Computed values

Within r2SCAN+rVV10, the tetragonal zirconium silicate (110)/cubic titanium carbide (100) interface (remark: this method missed its lab check) is found to have a static permittivity of the film's bulk crystal along the normal of 12.5 and an electronic permittivity of the film's bulk crystal along the normal of 3.83. aluminum (111)/platinum silicide (011) was studied in r2SCAN+rVV10, where its spacing equals 1.91 Å.